DFT results

Task: estimate the LAK + Boltzmann transport with a constant mean free path result for Heusler Cu2HfAl (Fm-3m) (after r2SCAN structural relaxation) (remark: the same calculation in r2SCAN missed its lab check).
Answer: apparent carrier density from the size of the mean Hall coefficient at 295 K 2.87 ×10²² cm⁻³ and Hall mobility at 295 K per nm of mean free path 1.82 cm²/(V s)

Q: What does HSE06//r2SCAN+rVV10 give for the removal of one surface atom as GeF4(g) on Si0.5Ge0.5(100), with OH on each dimer's Si and H on its Ge, on alternate sides of the row, after replacing 3.3 OH per nm² by F (cell area 1.23 nm²) (remark: not checked against measurements; an upper bound; one random arrangement of the alloy)?
A: The removal energy (at the easiest site found, with any ligands taken from the surface) is 9.06 eV.